Simulation summary

Within LDA, Ge2ZrF8 [C2/m] (remark: doubtful) is found to have a mean electron effective mass of 1.50 m_e.

Within r2SCAN, Cd₂Si₂As₃P [C2] is found to have a mean electron effective mass of 0.12 m_e.